Relaxed structures from a DFT study of Ni(tmeda) adsorbed on Ni/Si-terminated NiSi(010) (axes b < a < c)

They can include metastable forms and reference structures, such as a clean host or a free molecule. Learned potentials proposed many of the starting structures, and made any amorphous part.

A slab (C6H16N2Ni41Si40), relaxed in rev-vdW-DF2 with the first 32 atoms held:
105
Lattice="11.2008 0 0 -5.6004 10.3126 0 0 0 25" pbc="T T F"
Ni 1.742 0.04 6
Ni 7.342 0.04 6
Si -0.473 0.931 6
Si 5.128 0.931 6
Ni 1.058 2.618 6
Ni 6.659 2.618 6
Si 3.273 3.509 6
Si 8.873 3.509 6
Ni 1.742 5.196 6
Ni 7.343 5.196 6
Si -0.473 6.087 6
Si 5.128 6.087 6
Ni 1.058 7.774 6
Ni 6.659 7.774 6
Si -2.328 8.666 6
Si 3.273 8.666 6
Si 2.328 1.647 7.682
Si 7.928 1.647 7.682
Ni -1.058 2.538 7.682
Ni 4.542 2.538 7.682
Si 0.473 4.225 7.682
Si 6.073 4.225 7.682
Ni -1.742 5.117 7.682
Ni 3.858 5.117 7.682
Si -3.273 6.803 7.682
Si 2.328 6.803 7.682
Ni -1.058 7.695 7.682
Ni 4.542 7.695 7.682
Si 0.473 9.382 7.682
Si 6.073 9.382 7.682
Ni -1.742 10.273 7.682
Ni 3.858 10.273 7.682
Ni 7.335 0.049 9.339
Si 5.139 0.944 9.344
Si -0.438 0.963 9.315
Ni 6.657 2.636 9.349
Si 5.146 6.087 9.348
Si 3.242 8.646 9.326
Ni 1.752 0.05 9.367
Ni 1.064 2.639 9.369
Si 3.277 3.516 9.351
Si 8.876 3.511 9.368
Ni 1.744 5.2 9.355
Ni 7.352 5.204 9.362
Si -0.466 6.1 9.359
Ni 1.058 7.787 9.388
Ni 6.661 7.786 9.357
Si -2.328 8.669 9.36
Ni 3.852 10.283 10.88
Si 7.914 1.642 11.03
Si 2.356 1.651 11.035
Ni 4.535 2.541 11.037
Si 0.448 4.207 11.043
Si 6.076 4.21 11.047
Ni -1.724 5.134 11.033
Ni 3.885 5.104 11.026
Si 2.37 6.782 11.046
Ni 4.525 7.699 11.009
Si 6.031 9.389 11.018
Ni -1.711 10.287 11.025
Ni -1.095 2.513 11.066
Si -3.263 6.812 11.052
Ni -1.068 7.718 11.052
Si 0.48 9.411 11.06
Ni 1.711 0.084 12.536
Ni 1.116 7.824 12.532
Ni 7.364 0.107 12.627
Ni 1.024 2.602 12.552
Ni 6.669 2.655 12.607
Ni 1.743 5.206 12.57
Ni 7.346 5.235 12.584
Si 5.221 6.071 12.637
Ni 6.636 7.832 12.58
Si 10.702 0.821 12.71
Si 5.205 0.927 12.694
Si 3.165 3.449 12.694
Si 8.789 3.501 12.659
Si -0.362 6.096 12.657
Si -2.433 8.673 12.668
Si 3.278 8.73 12.658
Ni 3.967 10.047 14.328
H -0.223 2.682 14.94
H 2.722 7.037 14.889
H 1.159 8.783 15.025
H 1.18 0.847 15.237
H 9.315 2.698 15.584
H 4.327 7.165 15.661
C -0.857 2.367 15.782
C 3.261 7.405 15.774
N 10.381 0.896 15.911
N 3.086 8.87 15.886
C 1.637 9.168 15.938
H 1.461 10.25 15.972
C 0.591 0.478 16.089
H -4.922 9.697 16.101
H -0.482 2.845 16.708
H 2.856 6.898 16.672
H 1.178 8.684 16.823
H 0.999 0.898 17.029
H 8.608 1.045 17.014
C 9.569 0.514 17.09
C 3.748 9.332 17.127
H 4.71 8.805 17.209
H 10.062 0.852 18.023
H 3.145 9.053 18.014

A slab (C6H16N2Ni41Si40), relaxed in rev-vdW-DF2 with the first 32 atoms held:
105
Lattice="11.2008 0 0 -5.6004 10.3126 0 0 0 25" pbc="T T F"
Ni 1.742 0.04 6
Ni 7.342 0.04 6
Si -0.473 0.931 6
Si 5.128 0.931 6
Ni 1.058 2.618 6
Ni 6.659 2.618 6
Si 3.273 3.509 6
Si 8.873 3.509 6
Ni 1.742 5.196 6
Ni 7.343 5.196 6
Si -0.473 6.087 6
Si 5.128 6.087 6
Ni 1.058 7.774 6
Ni 6.659 7.774 6
Si -2.328 8.666 6
Si 3.273 8.666 6
Si 2.328 1.647 7.682
Si 7.928 1.647 7.682
Ni -1.058 2.538 7.682
Ni 4.542 2.538 7.682
Si 0.473 4.225 7.682
Si 6.073 4.225 7.682
Ni -1.742 5.117 7.682
Ni 3.858 5.117 7.682
Si -3.273 6.803 7.682
Si 2.328 6.803 7.682
Ni -1.058 7.695 7.682
Ni 4.542 7.695 7.682
Si 0.473 9.382 7.682
Si 6.073 9.382 7.682
Ni -1.742 10.273 7.682
Ni 3.858 10.273 7.682
Si -0.451 0.94 9.331
Si 8.862 3.504 9.342
Ni 1.751 5.203 9.349
Ni 7.356 5.203 9.344
Si 5.175 6.105 9.308
Si 3.253 8.677 9.327
Ni 1.767 0.043 9.372
Ni 7.324 0.05 9.367
Si 5.1 0.931 9.389
Ni 1.073 2.626 9.367
Ni 6.649 2.616 9.373
Si 3.277 3.482 9.371
Si -0.471 6.129 9.351
Ni 1.039 7.804 9.354
Ni 6.681 7.798 9.373
Si -2.288 8.689 9.403
Ni 3.882 5.143 10.936
Si 2.359 1.611 11.043
Si 7.975 1.667 11.029
Ni -1.056 2.545 11.004
Si 0.472 4.207 11.009
Si 6.059 4.233 11.021
Ni -1.732 5.13 10.976
Si -3.276 6.79 11.045
Si 2.365 6.84 10.981
Ni 4.523 7.679 10.975
Si 6.014 9.402 11.001
Ni 3.865 10.271 10.966
Ni 4.549 2.528 11.089
Si 0.493 9.364 11.075
Ni -1.118 7.735 11.182
Ni -1.691 10.261 11.176
Ni 1.077 2.626 12.539
Ni 1.754 5.277 12.51
Ni 6.561 7.793 12.508
Ni 7.475 0.05 12.566
Ni 1.625 0.061 12.599
Ni 6.753 2.714 12.572
Ni 7.329 5.228 12.573
Si -0.348 6.04 12.555
Ni 1.126 7.795 12.571
Si -0.497 0.924 12.691
Si 5.427 0.922 12.695
Si 8.886 3.542 12.705
Si 3.291 3.73 12.681
Si 5.151 6.017 12.712
Si 3.286 8.586 12.71
Si -2.555 8.628 12.796
Ni 3.422 1.63 13.285
H -1.379 6.352 14.927
H -0.161 7.661 14.991
H -0.941 9.984 14.992
N -2.18 8.308 15.056
H 1.875 0.075 15.163
H 1.137 2.308 15.198
N 3.162 1.689 15.346
H -3.643 6.806 15.254
H -4.296 8.449 15.31
H 2.313 3.633 15.408
C -1.131 7.322 15.38
C -3.455 7.82 15.63
C -1.746 9.605 15.644
C 2.059 2.611 15.715
H 4.618 3.163 15.724
C 2.748 0.332 15.784
H 5.238 1.505 15.807
C 4.382 2.144 16.055
H -1.064 7.2 16.478
H -1.3 9.395 16.634
H -3.388 7.803 16.733
H 2.412 0.385 16.84
H 1.898 2.58 16.811
H 4.215 2.139 17.15

A slab (C6H16N2Ni41Si40), relaxed in rev-vdW-DF2 with the first 32 atoms held:
105
Lattice="11.2008 0 0 -5.6004 10.3126 0 0 0 25" pbc="T T F"
Ni 1.742 0.04 6
Ni 7.342 0.04 6
Si -0.473 0.931 6
Si 5.128 0.931 6
Ni 1.058 2.618 6
Ni 6.659 2.618 6
Si 3.273 3.509 6
Si 8.873 3.509 6
Ni 1.742 5.196 6
Ni 7.343 5.196 6
Si -0.473 6.087 6
Si 5.128 6.087 6
Ni 1.058 7.774 6
Ni 6.659 7.774 6
Si -2.328 8.666 6
Si 3.273 8.666 6
Si 2.328 1.647 7.682
Si 7.928 1.647 7.682
Ni -1.058 2.538 7.682
Ni 4.542 2.538 7.682
Si 0.473 4.225 7.682
Si 6.073 4.225 7.682
Ni -1.742 5.117 7.682
Ni 3.858 5.117 7.682
Si -3.273 6.803 7.682
Si 2.328 6.803 7.682
Ni -1.058 7.695 7.682
Ni 4.542 7.695 7.682
Si 0.473 9.382 7.682
Si 6.073 9.382 7.682
Ni -1.742 10.273 7.682
Ni 3.858 10.273 7.682
Si 5.148 0.947 9.338
Si -0.447 0.951 9.328
Ni 6.661 2.641 9.348
Si 3.273 3.524 9.347
Ni 1.746 5.204 9.349
Si 3.252 8.647 9.344
Ni 1.742 0.047 9.377
Ni 7.341 0.048 9.351
Ni 1.061 2.638 9.361
Si 8.874 3.52 9.355
Ni 7.35 5.205 9.358
Si -0.466 6.094 9.356
Si 5.137 6.095 9.356
Ni 1.057 7.782 9.372
Ni 6.659 7.782 9.366
Si -2.333 8.664 9.357
Ni 3.853 10.28 10.923
Si 2.352 1.669 11.031
Si 7.936 1.661 11.026
Ni -1.079 2.528 11.032
Ni 4.534 2.555 11.026
Si 0.465 4.218 11.042
Ni -1.713 5.117 11.036
Ni 3.886 5.114 11.034
Si -3.251 6.786 11.047
Si 2.347 6.78 11.046
Ni -1.065 7.704 11.043
Si 0.472 9.388 11.05
Si 6.015 9.379 11.025
Ni -1.723 10.289 10.997
Si 6.084 4.218 11.05
Ni 4.508 7.695 11.055
Ni 1.714 0.083 12.501
Ni 7.377 0.099 12.588
Si 5.224 0.932 12.617
Ni 1.026 2.619 12.566
Ni 6.689 2.657 12.598
Ni 1.738 5.215 12.591
Ni 7.364 5.214 12.598
Ni 1.098 7.806 12.56
Ni 6.655 7.812 12.552
Si -2.423 8.678 12.647
Si 10.706 0.859 12.71
Si 3.172 3.468 12.691
Si 8.837 3.469 12.714
Si -0.384 6.078 12.679
Si 5.229 6.052 12.666
Si 3.249 8.686 12.736
Ni 9.282 0.006 14.248
H 6.24 8.676 14.871
H 0.4 9.681 14.895
H 1.296 0.613 14.98
H 6.701 1.566 15.256
H 1.359 8.293 15.465
C 1.034 9.314 15.712
H 0.302 1.831 15.817
H 4.826 8.06 15.752
C 5.641 8.793 15.789
N 5.114 10.175 15.844
C 0.661 0.794 15.859
N 2.213 10.192 15.858
C 7.351 1.267 16.088
H 8.198 1.965 16.112
H 6.287 8.592 16.667
H 0.446 9.3 16.652
H 1.264 0.643 16.776
H 3.113 8.618 16.902
H 6.79 1.335 17.042
C 2.994 9.706 17.015
C 9.942 0.07 17.09
H 9.821 1.154 17.23
H 2.433 9.878 17.957
H 4.912 10.002 17.96

A slab (C6H16N2Ni41Si40), relaxed in rev-vdW-DF2 with the first 32 atoms held:
105
Lattice="11.2008 0 0 -5.6004 10.3126 0 0 0 25" pbc="T T F"
Ni 1.742 0.04 6
Ni 7.342 0.04 6
Si -0.473 0.931 6
Si 5.128 0.931 6
Ni 1.058 2.618 6
Ni 6.659 2.618 6
Si 3.273 3.509 6
Si 8.873 3.509 6
Ni 1.742 5.196 6
Ni 7.343 5.196 6
Si -0.473 6.087 6
Si 5.128 6.087 6
Ni 1.058 7.774 6
Ni 6.659 7.774 6
Si -2.328 8.666 6
Si 3.273 8.666 6
Si 2.328 1.647 7.682
Si 7.928 1.647 7.682
Ni -1.058 2.538 7.682
Ni 4.542 2.538 7.682
Si 0.473 4.225 7.682
Si 6.073 4.225 7.682
Ni -1.742 5.117 7.682
Ni 3.858 5.117 7.682
Si -3.273 6.803 7.682
Si 2.328 6.803 7.682
Ni -1.058 7.695 7.682
Ni 4.542 7.695 7.682
Si 0.473 9.382 7.682
Si 6.073 9.382 7.682
Ni -1.742 10.273 7.682
Ni 3.858 10.273 7.682
Ni 7.336 0.034 9.329
Si -0.393 0.928 9.279
Si 5.148 0.954 9.319
Si 8.827 3.569 9.295
Si 3.243 8.614 9.311
Ni 1.767 0.037 9.371
Ni 1.115 2.62 9.442
Ni 6.641 2.649 9.351
Si 3.284 3.484 9.378
Ni 1.756 5.197 9.357
Ni 7.323 5.235 9.373
Si -0.481 6.147 9.361
Si 5.123 6.09 9.361
Ni 1.056 7.789 9.354
Ni 6.66 7.799 9.382
Si -2.304 8.667 9.387
Ni -1.062 2.574 10.828
Ni 3.856 10.249 10.793
Si 8.005 1.677 10.924
Si 0.429 4.274 11.009
Ni -1.733 5.184 10.998
Si 2.342 6.781 11.041
Ni 4.532 7.681 11.015
Ni -1.635 10.299 10.995
Ni 4.546 2.523 11.087
Si 6.061 4.209 11.064
Ni 3.868 5.08 11.077
Si -3.281 6.849 11.074
Si 0.558 9.339 11.083
Si 6.005 9.455 11.117
Ni -1.136 7.767 11.172
Si 2.025 1.212 11.306
Si 5.503 0.935 12.527
Ni 6.871 2.693 12.549
Si 2.947 3.398 12.475
Ni 7.639 0.123 12.568
Ni 0.803 2.604 12.557
Ni 1.692 5.225 12.588
Ni 7.39 5.207 12.562
Ni 1.086 7.773 12.607
Ni 6.609 7.841 12.577
Si 10.116 1.078 12.684
Si 9.017 3.523 12.696
Si 5.242 6.037 12.675
Si -0.426 6.071 12.705
Si 3.228 8.528 12.698
Si -2.673 9.058 12.651
Ni 0.968 0.09 13.173
Ni 3.387 1.18 13.203
H 5.231 3.015 14.855
H 6.503 8.042 15.146
H 4.806 8.591 15.051
N 3.796 1.492 15.226
H 3.57 3.605 15.155
H 5.782 0.775 15.335
N -4.973 10.141 15.307
H 9.834 0.506 15.44
H 1.825 2.102 15.515
C 4.322 2.862 15.455
H -1.043 9.824 15.527
C 5.77 8.755 15.552
H -3.001 9.556 15.602
H -0.159 1.782 15.667
C 4.804 0.549 15.779
C -0.391 0.734 15.888
C 2.518 1.388 15.984
C -3.688 10.297 16.031
H 4.56 3.001 16.527
H 5.65 8.578 16.641
H 4.866 0.665 16.878
H 10.752 0.585 16.984
H 2.712 1.734 17.018
H -3.858 10.012 17.09

A slab (C6H16N2Ni41Si40), relaxed in rev-vdW-DF2 with the first 32 atoms held:
105
Lattice="11.2008 0 0 -5.6004 10.3126 0 0 0 25" pbc="T T F"
Ni 1.742 0.04 6
Ni 7.342 0.04 6
Si -0.473 0.931 6
Si 5.128 0.931 6
Ni 1.058 2.618 6
Ni 6.659 2.618 6
Si 3.273 3.509 6
Si 8.873 3.509 6
Ni 1.742 5.196 6
Ni 7.343 5.196 6
Si -0.473 6.087 6
Si 5.128 6.087 6
Ni 1.058 7.774 6
Ni 6.659 7.774 6
Si -2.328 8.666 6
Si 3.273 8.666 6
Si 2.328 1.647 7.682
Si 7.928 1.647 7.682
Ni -1.058 2.538 7.682
Ni 4.542 2.538 7.682
Si 0.473 4.225 7.682
Si 6.073 4.225 7.682
Ni -1.742 5.117 7.682
Ni 3.858 5.117 7.682
Si -3.273 6.803 7.682
Si 2.328 6.803 7.682
Ni -1.058 7.695 7.682
Ni 4.542 7.695 7.682
Si 0.473 9.382 7.682
Si 6.073 9.382 7.682
Ni -1.742 10.273 7.682
Ni 3.858 10.273 7.682
Ni 7.35 0.055 9.349
Si 8.858 3.506 9.348
Si -0.436 6.07 9.325
Ni 1.071 7.788 9.34
Si -2.358 8.694 9.318
Si 3.269 8.677 9.349
Ni 1.739 0.056 9.37
Si -0.474 0.939 9.352
Si 5.132 0.934 9.361
Ni 1.058 2.625 9.352
Ni 6.653 2.631 9.361
Si 3.269 3.522 9.358
Ni 1.747 5.205 9.385
Ni 7.344 5.205 9.355
Si 5.13 6.095 9.361
Ni 6.653 7.789 9.37
Ni -1.048 7.704 10.885
Si 2.351 1.633 11.041
Ni -1.086 2.523 11.029
Ni 4.527 2.552 11.025
Si 0.43 4.2 11.039
Si 6.069 4.232 11.048
Ni -1.724 5.123 11.003
Si -3.224 6.811 11.02
Ni 4.511 7.708 11.038
Si 0.483 9.382 11.026
Si 6.046 9.386 11.038
Ni 3.865 10.28 11.041
Si 7.924 1.636 11.052
Ni 3.871 5.141 11.056
Si 2.318 6.83 11.063
Ni -1.705 10.254 11.055
Ni 1.684 5.229 12.529
Ni 6.7 7.818 12.53
Ni 1.787 0.025 12.551
Ni 7.318 0.082 12.609
Ni 1.059 2.632 12.574
Ni 6.654 2.662 12.587
Ni 7.372 5.249 12.578
Ni 1.022 7.844 12.618
Si -0.359 0.875 12.685
Si 5.196 0.933 12.661
Si 3.171 3.504 12.658
Si 8.788 3.489 12.657
Si -0.476 6.139 12.658
Si 5.246 6.096 12.659
Si -2.291 8.554 12.721
Si 3.174 8.664 12.69
Ni -1.051 7.54 14.323
H 1.67 5.653 14.817
H -0.343 4.538 15.129
H -3.677 9.453 15.072
H 3.978 0.228 15.172
H 1.963 7.27 15.51
C 1.482 6.3 15.691
H -3.906 7.83 15.764
N 0.027 6.483 15.864
N -1.94 8.604 15.948
C -3.406 8.798 15.912
C -0.599 5.147 16.006
H -0.198 9.841 15.959
C -1.29 9.932 16.024
H -1.692 5.229 16.051
H 1.919 5.817 16.587
H -0.224 4.641 16.918
H -3.753 9.261 16.857
H 4.032 0.131 16.966
C -0.191 7.293 17.082
C -1.613 7.796 17.146
H 0.514 8.136 17.051
H -2.319 6.954 17.183
H 0.047 6.7 17.988
H -1.767 8.396 18.065

A slab (C6H16N2Ni41Si40), relaxed in rev-vdW-DF2 with the first 32 atoms held:
105
Lattice="11.2008 0 0 -5.6004 10.3126 0 0 0 25" pbc="T T F"
Ni 1.742 0.04 6
Ni 7.342 0.04 6
Si -0.473 0.931 6
Si 5.128 0.931 6
Ni 1.058 2.618 6
Ni 6.659 2.618 6
Si 3.273 3.509 6
Si 8.873 3.509 6
Ni 1.742 5.196 6
Ni 7.343 5.196 6
Si -0.473 6.087 6
Si 5.128 6.087 6
Ni 1.058 7.774 6
Ni 6.659 7.774 6
Si -2.328 8.666 6
Si 3.273 8.666 6
Si 2.328 1.647 7.682
Si 7.928 1.647 7.682
Ni -1.058 2.538 7.682
Ni 4.542 2.538 7.682
Si 0.473 4.225 7.682
Si 6.073 4.225 7.682
Ni -1.742 5.117 7.682
Ni 3.858 5.117 7.682
Si -3.273 6.803 7.682
Si 2.328 6.803 7.682
Ni -1.058 7.695 7.682
Ni 4.542 7.695 7.682
Si 0.473 9.382 7.682
Si 6.073 9.382 7.682
Ni -1.742 10.273 7.682
Ni 3.858 10.273 7.682
Si -0.448 0.945 9.323
Si 8.854 3.518 9.331
Si -0.459 6.085 9.341
Ni 1.046 7.785 9.344
Si 3.227 8.68 9.307
Ni 1.767 0.065 9.357
Ni 7.322 0.058 9.372
Si 5.089 0.957 9.404
Ni 1.079 2.632 9.365
Ni 6.636 2.624 9.372
Si 3.303 3.504 9.39
Ni 1.754 5.19 9.37
Ni 7.332 5.2 9.367
Si 5.128 6.062 9.367
Ni 6.655 7.785 9.353
Si -2.324 8.705 9.354
Ni 4.519 7.717 10.937
Si 7.988 1.67 10.996
Ni -1.063 2.534 10.963
Si 0.427 4.245 11.027
Si 6.042 4.187 11.041
Ni -1.742 5.125 11.004
Si -3.274 6.781 11.016
Si 2.341 6.811 11.02
Ni -1.068 7.707 10.986
Si 0.476 9.368 11.046
Si 6.033 9.418 10.981
Ni 3.878 10.262 10.965
Si 2.304 1.634 11.076
Ni 3.854 5.108 11.083
Ni 3.919 0.006 11.186
Ni 4.492 2.525 11.177
Ni 7.445 0.061 12.503
Ni 7.323 5.195 12.541
Ni 6.639 7.853 12.514
Si -2.468 8.627 12.544
Ni 1.665 0.065 12.57
Ni 0.918 2.629 12.569
Ni 6.781 2.64 12.599
Ni 1.65 5.29 12.57
Ni 1.077 7.806 12.572
Si 10.705 0.853 12.706
Si 2.967 3.495 12.697
Si 8.904 3.499 12.694
Si -0.48 6.117 12.705
Si 5.113 6.294 12.671
Si 3.25 8.597 12.709
Si 5.359 0.897 12.793
Ni 4.973 4.196 13.284
H -1.357 8.909 14.901
N 5.005 0.566 15.044
H 3.738 2.222 14.984
H -2.602 10.194 14.987
H 6.52 2.663 15.178
H 7.232 4.902 15.212
H 0.893 9.402 15.242
H 7.12 0.743 15.288
N 5.213 4.262 15.346
H 6.041 6.214 15.415
C -1.622 9.869 15.366
C 6.291 0.103 15.614
C 4.547 1.853 15.637
C 6.304 5.195 15.723
H 3.734 5.718 15.706
C 5.637 2.909 15.789
H 3.137 4.052 15.793
C 3.982 4.703 16.044
H -1.678 9.735 16.463
H 4.1 1.629 16.624
H 6.229 0.09 16.718
H 5.961 2.967 16.848
H 6.457 5.165 16.82
H 4.142 4.706 17.14

A slab (C6H16N2Ni41Si40), relaxed in rev-vdW-DF2 with the first 32 atoms held:
105
Lattice="11.2008 0 0 -5.6004 10.3126 0 0 0 25" pbc="T T F"
Ni 1.742 0.04 6
Ni 7.342 0.04 6
Si -0.473 0.931 6
Si 5.128 0.931 6
Ni 1.058 2.618 6
Ni 6.659 2.618 6
Si 3.273 3.509 6
Si 8.873 3.509 6
Ni 1.742 5.196 6
Ni 7.343 5.196 6
Si -0.473 6.087 6
Si 5.128 6.087 6
Ni 1.058 7.774 6
Ni 6.659 7.774 6
Si -2.328 8.666 6
Si 3.273 8.666 6
Si 2.328 1.647 7.682
Si 7.928 1.647 7.682
Ni -1.058 2.538 7.682
Ni 4.542 2.538 7.682
Si 0.473 4.225 7.682
Si 6.073 4.225 7.682
Ni -1.742 5.117 7.682
Ni 3.858 5.117 7.682
Si -3.273 6.803 7.682
Si 2.328 6.803 7.682
Ni -1.058 7.695 7.682
Ni 4.542 7.695 7.682
Si 0.473 9.382 7.682
Si 6.073 9.382 7.682
Ni -1.742 10.273 7.682
Ni 3.858 10.273 7.682
Ni 7.353 0.048 9.331
Ni 1.755 0.058 9.323
Si 5.136 0.955 9.349
Ni 1.047 7.774 9.341
Ni 6.657 7.785 9.335
Si -2.345 8.675 9.322
Si 3.246 8.673 9.308
Si -0.469 0.96 9.353
Ni 1.051 2.638 9.389
Ni 6.668 2.631 9.392
Si 3.274 3.531 9.371
Si 8.894 3.523 9.391
Ni 1.726 5.2 9.393
Ni 7.35 5.203 9.403
Si -0.497 6.076 9.382
Si 5.131 6.074 9.366
Ni 4.541 7.731 10.944
Si 2.339 1.599 11.026
Si 7.968 1.589 11.014
Si 5.99 4.229 11.012
Si -3.255 6.847 11.037
Si 2.356 6.858 11.021
Ni -1.07 7.726 10.981
Si -5.091 9.382 10.997
Si 0.486 9.379 11.003
Ni 3.903 10.241 11.002
Ni -1.711 10.259 10.999
Ni -1.105 2.529 11.139
Ni 4.493 2.511 11.057
Si 0.416 4.233 11.063
Ni 3.855 5.147 11.09
Ni -1.753 5.132 11.15
Ni 0.999 2.601 12.524
Ni 6.627 2.592 12.462
Ni 1.698 5.306 12.548
Ni 7.238 5.275 12.524
Ni 1.782 0.041 12.589
Ni 7.378 0.033 12.567
Si -0.36 0.804 12.649
Si 3.013 3.49 12.617
Si -0.4 6.215 12.648
Ni 1.113 7.865 12.585
Ni 6.725 7.873 12.59
Si 5.229 0.808 12.678
Si 8.676 3.5 12.702
Si -2.301 8.651 12.743
Si 5.077 6.388 12.763
Si 3.297 8.618 12.752
Ni 4.961 4.247 13.281
H -0.173 3.777 14.75
H 7.511 4.938 14.758
H 8.34 1.35 14.927
H 6.564 2.338 14.88
N 8.946 3.401 14.865
H -1.185 5.225 15.022
H 10.084 1.642 15.095
H 4.233 1.963 15.196
N 5.202 3.849 15.314
C -1.055 4.166 15.282
C 9.09 2.014 15.377
C 7.736 4.088 15.437
C 6.511 3.184 15.584
H 3.163 3.341 15.581
C 4.151 2.901 15.764
H 5.808 5.833 15.792
H 4.068 5.515 15.929
C 5.064 5.092 16.108
H -0.912 4.068 16.372
H 8.027 4.505 16.416
H 8.998 2.01 16.477
H 6.48 2.77 16.612
H 4.27 2.687 16.844
H 5.185 4.874 17.188
